DFT results

At the PBEsol+D3(BJ) level, ordered SiSbTe0.5S2.5 in P1 (remark: doubtful) shows a conduction-band effective mass of 0.58 m_e.

At the r²SCAN level, HgAsP in R3m shows a conduction-band effective mass of 0.25 m_e.

At the HSE12s level, tetragonal ordered ZnS$_{0.4}$Te$_{0.6}$ in I$\bar{4}$m2 shows a conduction-band effective mass of 0.15 m_e.

At the PBEsol+D3(BJ) level, monoclinic CsBeCl$_{3}$ in C2/m shows a conduction-band effective mass of 0.42 m_e.

At the rev-vdW-DF2 level, monoclinic ordered AlTe$_{0.25}$Se$_{0.25}$S$_{0.5}$ in Cm shows a conduction-band effective mass of 0.43 m_e.

At the r²SCAN+D3(BJ) level, a 2D sheet of monoclinic Ge$_{3}$As$_{2}$P in C2/m (2L) shows a conduction-band effective mass of 0.29 m_e.

According to r²SCAN, tetragonal ordered Ba$_{0.25}$Ca$_{0.75}$Se in P4/mmm has a conduction-band effective mass of 0.42 m_e.

At the HSE06 level, In3Bi3Te5Se in Cm shows a conduction-band effective mass of 0.15 m_e.

According to rVV10, a 2D sheet of monoclinic PbCdBr$_{2}$I$_{2}$ in C2/m (1 monolayer) has a conduction-band effective mass of 0.71 m_e.

At the PBEsol level, monoclinic KAuS$_{3}$ in C2/c shows a conduction-band effective mass of 0.87 m_e.

According to r²SCAN, rhombohedral MnNiF$_{6}$ in R$\bar{3}$ has a conduction-band effective mass of 4.25 m_e.

At the LDA level, orthorhombic InSb$_{3}$S$_{6}$ in Cmc2$_{1}$ (remark: doubtful) shows a conduction-band effective mass of 0.33 m_e.

According to HSE06+D3, a sheet of NbSe2Cl2 in P-1 (2 layers) has a conduction-band effective mass of 2.84 m_e.

According to PBEsol, tetragonal SrCu$_{2}$SiS$_{4}$ in I$\bar{4}$2m (remark: doubtful) has a conduction-band effective mass of 0.50 m_e.

According to r²SCAN, cubic LaCrF$_{6}$ in Fm$\bar{3}$m (remark: doubtful) has a conduction-band effective mass of 1.98 m_e.

According to HISS, monoclinic USeO$_{5}$ in P2$_{1}$/m (remark: doubtful) has a conduction-band effective mass of 4.99 m_e.

According to r²SCAN, orthorhombic KNaPdS$_{2}$ in Cmc2$_{1}$ has a conduction-band effective mass of 0.77 m_e.

At the r²SCAN level, Mo2RuTe4 in P-1 (remark: doubtful: the gap is so narrow that the bands may be inverted) shows a conduction-band effective mass of 0.30 m_e.

According to PBEsol, trigonal Mg$_{4}$TaNbO$_{9}$ in P3c1 has a conduction-band effective mass of 1.35 m_e.

According to HSE06+D3(BJ), Ga2Te4Se in C2/m has a conduction-band effective mass of 0.29 m_e.

At the TM level, LaHfSbO6 in P312 shows a conduction-band effective mass of 0.50 m_e.

According to optB88-vdW, Mg4N2HF in Imma has a conduction-band effective mass of 0.75 m_e.

At the TM level, HfTiSnS6 in Cm shows a conduction-band effective mass of 0.71 m_e.

According to optB86b-vdW, trigonal Mg$_{2}$SeI$_{2}$ in P$\bar{3}$m1 has a conduction-band effective mass of 0.37 m_e.